Task: estimate the DD-PBE0 on HSE06 geometries result for N at the O position neighboring a missing Zn atom in B4 ZnO (charge +1, spin 1, about C1 symmetry, nucleus: Zn with 3 O at 1.93 to 1.96 Å and 1 N at 2.19 Å, 2.19 Å from the atom with the most spin) (remark: the isotropic part lacks core polarization).
Answer: isotropic hyperfine coupling constant of ⁶⁷Zn 16.3 MHz and b(⁶⁷Zn) (hyperfine convention A∥ = a + 2b) 2.49 MHz

Q: What does r2SCAN give for Ge on Si's site in CoSi (P213)?
A: The relaxation volume V_rel calculated with a supercell of 216 lattice sites is 2.9 Å^3, the nearest defect atom–Co distance is 2.33 Å and the net atomic charge of the Ge defect atom from Bader analysis is 0.18 e.

Task: estimate the transition-state theory on r²SCAN+rVV10 result for the reaction P=O + NH3 → P(NH2)-OH of one molecule with one P=O bond in Si32P4O74 model of phosphosilicate glass with one phosphorus atom per eight silicon atoms (one reacting P=O bond (1.45 Å, chosen for a low TS), attacked P center bonded to 4 O in all, the bond's O to 1 P) (remark: not checked against measurements; the glass is a bond-switching model; other bonds change too; includes the molecule's move from another atom, where it may react more easily; no tunnelling or back reaction).
Answer: base-10 logarithm of the ZPE-inclusive rate prefactor in s⁻¹ at 25 °C 16.0, log₁₀ k (k in s⁻¹, from the reactant complex, 400 °C) 2.6, base-10 logarithm of the ZPE-inclusive rate prefactor in s⁻¹ at 400 °C 14.7, log₁₀ k (k in s⁻¹, from the reactant complex, 900 °C) 7.4 and base-10 logarithm of the ZPE-inclusive rate prefactor in s⁻¹ at 900 °C 14.3

Task: estimate the r²SCAN + a Boltzmann size-effect model result for ScRu2 (P63/mmc) ((0001) top surface, current along [11-20], single crystal with fully diffuse surfaces) (remark: not checked against measurements; its bulk resistivity comes from a calculation that missed its lab check).
Answer: square-wire resistivity at 295 K and 5 nm linewidth 99.0 μΩ·cm, square-wire resistivity at 295 K and 10 nm linewidth 86.1 μΩ·cm and square-wire resistivity at 295 K and 20 nm linewidth 79.9 μΩ·cm

Q: What does r²SCAN+rVV10 with PBEsol's Born charges and ε∞ give for a rutile TiO2/GeO2 (110) superlattice (2 and 2 cation planes in turn, stress-free, space group Pmma, the ideal rutile cell's axes a ≤ b, single domain at 0 K and fixed strain) (remark: this method missed its lab check; the soft mode is very sensitive to the pseudopotentials; undoped rutile TiO2 comes out much too soft)?
A: The ⟨ε_s⟩ is 68.3, the cross-plane static dielectric constant κ is 26.3, the total (electronic + ionic) dielectric constant along a is 36.5, the ε_b(0) is 36.5 and the static permittivity ε_c is 132.

Q: What does r²SCAN+rVV10 give for SiMe4 adsorbed on Si(100)-(2×1), with one Cl on each dimer atom (adsorbed without dissociation, 0.85/nm²) (remark: not checked against measurements)?
A: The electronic adsorption energy ΔE_ads, exothermic negative is -0.29 eV.

Q: What does HSE06 give for W at the In position in InGaZnO4 (P2/m, #10) (cation-ordered cell, minimum-energy defect configuration for every charge state) (remark: a doubtful state; not checked against measurements)?
A: The variation in defect formation energy with Fermi level at the top of the valence band, charge state +3, isotropic volume change of -1.5% is 170 meV, the variation in defect formation energy with Fermi level at the top of the valence band, charge state +3, isotropic volume change of +1.5% is -186 meV, the E_form(ε_biax = -2%) − E_form(ε_biax = 0), (001) plane, q = +3, E_F = E_V is -624 meV, the E_form(ε_biax = +2%) − E_form(ε_biax = 0), (001) plane, q = +3, E_F = E_V is 446 meV, the ΔE_f (q = +3, E_F = E_VBM) at -1% strain under uniaxial stress along [100] is -22 meV and the ΔE_f (q = +3, E_F = E_VBM) at +1% strain under uniaxial stress along [100] is 8 meV.

Task: estimate the rev-vdW-DF2 result for layer of N adatoms on the Si-terminated (112) surface of tetragonal WSi2 (in-plane cell area 1.24 nm²) (remark: not checked against measurements).
Answer: mean reaction energy per adsorbate for forming the adlayer from N2(g), at 0.8 nm⁻² -0.97 eV and mean reaction energy per adsorbate for forming the adlayer from N2(g), at 2.4 nm⁻² -1.06 eV

Q: What does r²SCAN ΔSCF on HSE06 geometries give for an O atom (bonded to 3 Hf at 1.95 to 2.24 Å; 5.6 Å into the amorphous HfO2 from the interface) in a stack of bilayer of a-HfO2 on top of a-InGaZn4O7 (remark: atoms' shifts narrowly missed their lab check; one small model of the interface; includes this model's interface dipole)?
A: The O 1s binding energy shift relative to the average inside the amorphous InGaZn4O7 is -0.20 eV.

Task: estimate the CCSD(T)//ωB97X-D3(BJ) result for the gas-phase dissociative ionization e⁻ + InMe2(NHMe) → InMe(NHMe) + CH3⁺ + 2 e⁻ (remark: not checked against measurements).
Answer: thermodynamic threshold (T = 0 K) 12.54 eV

Q: What does PBEsol give for rutile TiO2 with 1 Gd for Ti and 1 interstitial H in 8 formula units (lowest arrangement found, stress-free, space group P1, the ideal rutile cell's axes a ≤ b) (remark: not checked against measurements)?
A: The lattice constant a is 4.668 Å, the b-axis length is 4.790 Å, the c lattice parameter is 3.021 Å, the formula unit volume V_fu is 33.69 Å^3 and the maximum lattice angle deviation from 90° is 4.1 degrees.

Q: What does LDA give for Ca-doped t-Hf0.5Zr0.5O2 (P42/nmc) with 3.12% cation substitution, 1.56% charge-compensating and 1.56% uncompensated O vacancies per O site (fully relaxed, single Zr16Hf15CaO62 SQS) (remark: not checked against measurements)?
A: The smallest of the three pseudocubic lattice parameters is 5.022 Å, the intermediate edge length of the pseudocubic cell is 5.027 Å and the longest edge of the pseudocubic cell is 5.094 Å.

Q: What does PBEsol + Boltzmann transport with a constant relaxation time give for ScPdZn (Cmcm, #63) (r2SCAN-optimized geometry with lattice parameters a < c < b) (remark: the same calculation in r2SCAN missed its lab check on Hall coefficients for a constant mean free path; the mean Hall coefficient's sign depends on the scattering that is assumed)?
A: The ordinary low-field Hall coefficient R_H for B ∥ a at 295 K (negative for electrons) is -0.374 ×10⁻¹⁰ m³/C, the normal Hall coefficient at 295 K (low field along b, negative for n-type conduction) is -0.138 ×10⁻¹⁰ m³/C, the low-field ordinary Hall coeff. (295 K, B ∥ c, n-type negative) is -0.611 ×10⁻¹⁰ m³/C and the ordinary Hall coefficient R_0 in the weak-field limit at 295 K, averaged over directions (negative for electron-like carriers) is -0.374 ×10⁻¹⁰ m³/C.

Q: What does ωB97M-V/SMD//B3LYP-D4 with no outer waters give for the dication [Hf(OH)2(H2O)6]²⁺ in water (singlet complex with a dodecahedral structure)?
A: The WBI of the Hf–O(hydroxide) bond is 0.83, the minimum Hf–water Wiberg bond order is 0.30 and the highest WBI among the Hf–H2O bonds is 0.34.

Task: estimate the rev-vdW-DF2 with HSE06 band edges result for Ga on Ge's site in cristobalite-like GeSe2 (I-42d) (with the pure elements as reservoirs) (remark: not checked against measurements).
Answer: defect formation energy at mid-gap -0.53 eV and favored charge state for the Fermi level at the gap center -1 e

Task: estimate the HSE06 (partly with r²SCAN force constants) + T-matrix and Boltzmann transport result for a H interstitial in alpha-BeO (defect charge +1, concentration 1e20 cm⁻³, carrier-phonon scattering not included) (remark: the same calculation in r2SCAN missed its lab check on dopants that give free carriers; the defect's scattering is probably a little low; rough, as an atom is too loosely held to be harmonic).
Answer: mean phonon relaxation rate due to defect scattering at 3 THz 12 ns⁻¹, mean phonon relaxation rate due to defect scattering at 4 THz 150 ns⁻¹, mean phonon relaxation rate due to defect scattering at 6 THz 160 ns⁻¹, mean phonon relaxation rate due to defect scattering at 8 THz 57 ns⁻¹, mean phonon relaxation rate due to defect scattering at 12 THz 82 ns⁻¹ and mean phonon relaxation rate due to defect scattering at 16 THz 130 ns⁻¹

Task: estimate the r²SCAN-D4//PBE0-D3(BJ) result for the gas-phase reaction MoO2I2 + H2 → MoO2HI + HI (remark: not checked against measurements).
Answer: enthalpy of reaction at 298 K 139.3 kJ/mol

Q: What does harmonic transition-state theory on r²SCAN+rVV10//rev-vdW-DF2 give for CHCC* → CH* + C2* on Si-terminated CoSi2(111) (remark: the same calculation in rev-vdW-DF2 missed its lab check on barriers)?
A: The log10 of the forward rate coefficient in s⁻¹ at 200 °C is -1.6, the log10 of the forward rate coefficient in s⁻¹ at 300 °C is 1.1, the log10 of the forward rate coefficient in s⁻¹ at 400 °C is 3.0 and the log10 of the reverse rate coefficient in s⁻¹ per surface site at 300 °C, for unit coverages of the reacting species is 8.0.

Task: estimate the HSE06 on r²SCAN+rVV10 geometries result for a free-standing HfO2 slab (parent phase: monoclinic P21/c, orientation: (-101), cation layers: 8) (unpassivated) (remark: not checked against measurements).
Answer: surface formation energy (mean of both faces) 1.5 J/m², energy above the bulk monoclinic (P21/c) polymorph 397.1 meV per cation and magnitude of the vacuum potential step across the slab 0.01 eV

Q: What does r2SCAN give for V_O containing one H in amorphous In_4Ga_1Zn_1O_x (total charge +1, r(H–In)₁ = 1.84 Å, r(H–In)₂ = 2.00 Å, r(H···O) = 2.66 Å to the nearest O) (remark: a learned potential made the glass; this method's wavenumbers just missed their lab check)?
A: The harmonic ν_max of H is 1398 cm⁻¹ and the net atomic charge of H from Bader analysis is -0.42 e.

Q: What does B2GP-PLYP-D3(BJ)//ωB97X-D3(BJ) give for the gas-phase dissociative ionization e⁻ + ZrCpMe2 → ZrCpMe⁺ + CH3 + 2 e⁻ (remark: not checked against measurements)?
A: The thermodynamic threshold (T = 0 K) is 8.72 eV.

Q: What does LAK on r²SCAN geometries give for an O atom (bonded to 2 In and 1 Ga; 2.61 Å from the defect) at an O vacancy (charge +2; the missing O was bonded to 3 In and 1 Ga; nearest metals In at 2.1 Å, In at 2.5 Å, In at 2.5 Å, Ga at 2.8 Å and Ga at 3.7 Å) in amorphous 3:2:1 indium-gallium-zinc oxide (remark: such values missed their lab check; a learned potential made the glass)?
A: The ¹⁷O NMR quadrupolar coupling parameter C_Q is 5.52 MHz.

Task: estimate the r²SCAN + Boltzmann transport with a constant mean free path result for Ti2Ga3 (P4/m, #83) (r2SCAN-relaxed structure) (remark: not checked against measurements).
Answer: [ρ(B) − ρ(0)]/ρ(0) (orbital, B ⊥ J, mean of three axes, Bλ = 100 T nm) 2.0 %, [ρ(B) − ρ(0)]/ρ(0) (orbital, B ⊥ J, mean of three axes, Bλ = 1000 T nm) 56 %, orbital Δρ/ρ (B ∥ I, three-axis average, Bℓ = 100 T nm) 0.71 % and orbital Δρ/ρ (B ∥ I, three-axis average, Bℓ = 1000 T nm) 18 %

Q: What does LDA give for a rutile TiO2/ZrO2 (001) superlattice (period: 2 + 2 cation planes, stress: 0, space group: I-4, axes: ideal rutile, a ≤ b) (remark: not checked against measurements)?
A: The lattice constant a is 4.683 Å, the b-axis length is 4.683 Å, the c lattice parameter is 3.078 Å and the formula unit volume V_fu is 33.76 Å^3.